Computed values

Compound & Symmetry & Method & Volume [Å³ per atom] \\
\hline
Rh-Cu-Al compound Rh5CuAl4 & P4/mmm & r²SCAN & 13.1 \\